First-principles data

| Formula | Space group | Case | Method | Result | measured |
|---|---|---|---|---|---|
| Hg12Mg3RuSe16 | Cm, No. 8 | - | r²SCAN+rVV10 | cell volume per atom 27.7 Å³/atom | - |
| GeNdSc | I4/mmm, No. 139 | - | DFT (r2SCAN) | shear modulus 48 GPa; elastic modulus (E) 118 GPa | - |
| As3Ca2Pd9 | C2/c, No. 15 | species: Br Cl2 F2 | DFT (r2SCAN) | energy given off on taking up solid Br 2.44 eV per Br atom; first-step bromine uptake by weight of starting material 6.3 %; exothermicity of the Cl2 uptake reaction 6.15 eV per molecule; Cl2 uptake by weight in the first reaction step 2.8 %; exothermicity of the F2 uptake reaction 10.67 eV per molecule; F2 uptake by weight in the first reaction step 1.5 % | - |
| Co3Si2 | P-3m1 | - | DFT (r2SCAN) | shear modulus 121 GPa; elastic modulus (E) 306 GPa | - |
| ordered Ga0.5Al1.5O3(100) | P-1, No. 2 | - | DFT (r2SCAN) | semilocal IP 8.36 eV; electron affinity E_ea calculated with a semilocal XC functional 3.70 eV | - |
| AlC2Zr3 MAX phase | - | - | DFT (r2SCAN) | density 5.61 g/cc; E_hull (compound itself excluded from the hull) 18 meV per atom; cohesive energy E_c 6.84 eV per atom; density of states at the Fermi energy 0.26 per eV per atom | density = 5.77 g/cm³ (theoretical density from lattice parameters) |
| chalcopyrite MgSiAs2 | I-42d | - | DFT (r2SCAN) | hydrogenic donor ionization energy E_D 42.5 meV; effective donor Bohr radius a_D 15.6 Å; static permittivity ε_s in the screened Coulomb potential of a point charge 10.8 | - |
| CuIn2Y | I4/mmm, No. 139 | - | r²SCAN+rVV10 | bulk elastic modulus 75 GPa | - |
| Ag2Al3Ba | P6/mmm, No. 191 | - | DFT (r2SCAN) | net magnetization 0.00 μB/atom | - |
| Hf4O | Cmce | - | r²SCAN+rVV10 | E_f -1.21 eV per atom | - |
| PdAs2 (palladium diarsenide) | Pnnm, No. 58 | - | DFT (r2SCAN) | E_f -0.32 eV per atom | - |
| Al2CaPt3 | P6/mmm, No. 191 | - | r²SCAN, harmonic | lowest zone-centre optical mode frequency calculated with r2SCAN (negative if imaginary) 20 cm^-1; highest Γ-point phonon frequency without LO-TO splitting (r2SCAN) 395 cm^-1; softest cell-doubling zone-boundary phonon in r2SCAN (imaginary frequencies given as negative) -40 cm^-1; max. imag. phonon freq. (r2SCAN, listed as negative, 0 if none) -40 cm^-1; maximum phonon energy ħω_max (r²SCAN) 432 cm^-1 | - |
| Rh3Te4(20-1) | C2/m, No. 12 | - | r²SCAN+rVV10 | surface energy 0.52 J/m^2 | - |
| ordered MgSe0.8S0.2 | Immm, No. 71 | - | r²SCAN+rVV10 | elongation of the equilibrium morphology 1; degree of flatness of the equilibrium particle shape 1; relative area of the most exposed facet family in the Wulff construction 67 %; weighted surface energy γ̄ (Wulff shape) 0.528 J/m^2; nanoparticle formation energy (size 5 nm) -1.414 eV per atom; sphericity of the Wulff shape 0.81 | - |
| CaCl2-type CaBr2 | Pnnm | - | G0W0 from r²SCAN (with r²SCAN's spin-orbit coupling added) | theoretical direct bandgap E_g,dir (G0W0 with SOC) 7.42 eV; theoretical minimum direct gap minus fundamental gap from G0W0 with spin-orbit coupling 0.00 eV | - |
| β-Mn-type Al2CMo3 | - | - | r²SCAN+rVV10 | E_f -0.20 eV per atom | - |